First-principles data

PET-OMat-S (machine-learned potential) run on PuRu intermetallic [Pm-3m], (110) slab, 9.4 Å thick finished: specific surface energy = 1.01 J/m²
HSEsol run on LaRu2GeN (100) surface [Cmcm], 7.9 Å thick finished: mean density of states in a window of roughly ±0.2 eV centred on EF = 0.491 states/eV per atom
DFT (PBEsol) run on BeIn2SiN4 [I-42m] finished: average electron effective mass = 0.19 m_0
DFT-LDA run on indium aluminum phosphide InAlP2 [Pm], Cd atom occupying an In lattice site (site 3 of 3), 1/6 substitution (remark: doubtful: it includes the strain energy of another functional's geometry) finished: substitution energy E_sub = 1.08 eV
HSE06 hybrid DFT run on tungsten oxide WO3 [P-421m], Ge atom occupying a W lattice site, 1/8 substitution finished: theoretical gap between the highest occupied and lowest unoccupied levels = 1.603 eV, total magnetic moment per cell = 2 μB, largest on-site spin moment = 0.816 μB
DFT (PBEsol) run on In8PAs7 [R3m] finished: B0 = 57 GPa
PET-OMat-S (machine-learned potential) run on NbW2S3Te3 [Cm], neutral W vacancy defect (10-fold site), relative to the pure elements, supercell of 27 atoms (remark: doubtful: it includes the strain energy of another functional's geometry) finished: formation energy E_f = 3.17 eV
TASK run on rock-salt InAs [Fm-3m], Si substituting for As, 6.25% Si finished: mean density of states in a window of roughly ±0.4 eV centred on EF = 0.483 states/eV per atom
r2SCAN meta-GGA run on Hg3Zn2SeTe4 (010) surface [Imm2], 8.9 Å thick finished: IP = 5.15 eV
rMS-RPBEl run on Hf2ZrNb2S10 [P3m1] finished: mean density of states in a window of roughly ±0.4 eV centred on EF = 0.309 states/eV per atom
r2SCAN+D3(BJ) run on ZrBr2Cl [Amm2] finished: unit cell dimension a = 6.164 Å, length of lattice vector b = 11.44 Å, lattice parameter c = 6.718 Å
vdW-DF-C09 run on GaBAsSb [Pmm2], neutral As vacancy defect, 32-site supercell (remark: doubtful: a label or description may not fit the structure that was computed) finished: mean density of states in a window of roughly ±0.4 eV centred on EF = 0.131 states/eV per atom
DFT-LDA run on In3Ga5P2As6 [Cm], Bi atom occupying an As lattice site (site 2 of 6), 1/18 substitution (remark: doubtful: it includes the strain energy of another functional's geometry) finished: substitution energy E_sub = 0.96 eV
v2-sregTM run on magnesium scandium oxide MgSc2O [R3m], (11-20) slab, 4.8 Å thick finished: mean density of states in a window of roughly ±0.2 eV centred on EF = 1.221 states/eV per atom
DFT (PBEsol) run on Ca3Pd2As4 [C2/m], neutral Ca-on-Pd antisite, 36-atom cell finished: mean density of states in a window of roughly ±0.4 eV centred on EF = 0.279 states/eV per atom
r2SCAN meta-GGA run on In3Al4As5Sb2 [Cm] finished: unit cell dimension a = 7.353 Å, length of lattice vector b = 4.245 Å, lattice parameter c = 24.40 Å
DFT (PBEsol) run on SrZr2Pt2 intermetallic [I4/mmm] finished: mean density of states in a window of roughly ±0.4 eV centred on EF = 0.567 states/eV per atom
HSE06 hybrid DFT run on Zr6AuSn intermetallic [Pm-3], In atom occupying a Sn lattice site, 1/4 substitution finished: substitution energy E_sub = 0.66 eV
r2SCAN-L run on Sr2SnPbH12 [R-3] finished: median photon energy of the optical transitions = 5.317 eV, mixing energy relative to SrPbH6 and SrSnH6 in the R-3 structure = 1.225 meV per atom
r2SCAN+rVV10 run on Pd4NiCu3 [P4/mmm], neutral Cu vacancy (site 3 of 3), 32-atom cell finished: mean density of states in a window of roughly ±0.4 eV centred on EF = 0.717 states/eV per atom, spin polarization near the Fermi level = -31.87 %, total magnetic moment per cell = 6.657 μB, largest on-site spin moment = 1.207 μB
BEEF-vdW run on HfTi3Co2Au2 intermetallic [Cm] finished: mean density of states in a window of roughly ±0.4 eV centred on EF = 0.888 states/eV per atom
DFT (PBEsol) run on silver indium gallium telluride Ag2InGaTe4 [I-42m] (remark: without LO-TO splitting) finished: highest phonon wavenumber at q = 0 (without LO–TO splitting) = 206 cm-1
DFT (PBEsol) run on Co2PtNi8 intermetallic [C2/m], (100) slab, 18.4 Å thick finished: net magnetization = 0.83 μB/atom
DFT (PBEsol) run on Ce2Pd2Cd [P4/mbm], (100) surface, 3.8 Å film finished: theoretical bandgap = 0.00 eV